compound	symmetry	theory	spectral width of the hyperbolic regime [eV]	average interband contribution to Im(ε) in the 800–2500 nm range
TmNi4P2	P42/mnm	DFT (r2SCAN)	0.00	41